Li6P2Te7Se (Pm)
functional: PET-OMat-S (machine-learned potential)
remark: doubtful: the cell and its end members may not have kept one structure
energy of mixing from Li3PSe4 and Li3PTe4 in the Pmn21 structure: 1.574 meV/atom